Calculated properties

compound	case	theory	remark	IR intensity per cell with the field normal to the surface [km/mol]
SiO₂(101) (α-cristobalite, 4.9 single silanols/nm²)	band of the bend of OH bonded to Si (mixed with the Si-O stretch of OH bonded to Si; bend of OH bonded to Hf and Si; the higher in wavenumber of 2 such; one mode per cell) at the reacting site after the step Hf-O-H* + AlMe3 → Hf-O-AlMe2* + CH4 (earlier: HfCl4 binds at O-H and loses Cl as HCl, then H2O replaces the grafted group's Cl with OH, releasing HCl (three times)), 1.6 nm² cell	PBEsol	not checked against measurements; the product may have lower forms	44